Computed values

HISS predicts that monoclinic CuNb₆Ni₂Pt₃ (space group C2/m, no. 12) has a calculated band gap of 0.00 eV.
HISS gives ZrAgIn (space group F-43m) a volume of 22.4 Å³ per atom.